[r2SCAN] potassium hexafluoroarsenate (KAsF6) [No. 148]: formation energy per atom = -2.65 eV per atom